* RuPoBr6 (space group P-31c): r²SCAN+rVV10 volume 30.8 Å³/atom